crystal	system	functional	F-As bond length (4 nearest As atoms) [Å]	force constant k of the F–As stretch (4 nearest As atoms) [eV/Å²]	F-B bond length (6 nearest B atoms) [Å]	force constant k of the F–B stretch (6 nearest B atoms) [eV/Å²]
c-BAs	F in an interstitial position, q = -1	PBEsol	2.13	3.4	2.44	2.4